DFT results

Formula	Space group	System	Functional	Remark	Result
ZrCd2Sb	I-4m2	-	PET-OMAD-S (machine-learned potential)	-	G_VRH 39.59 GPa; polycrystalline Young's modulus (Hill) 103.0 GPa; elastic stiffness constant C11 114.3 GPa; elastic stiffness constant C12 79.41 GPa; elastic stiffness constant C13 63.05 GPa; elastic stiffness constant C33 137.8 GPa
GeSi₅	P3̄m1	-1% uniaxial deformation along [0001]	GFN1-xTB (tight binding)	without LO-TO splitting	highest-frequency Γ mode without LO–TO splitting 447 cm-1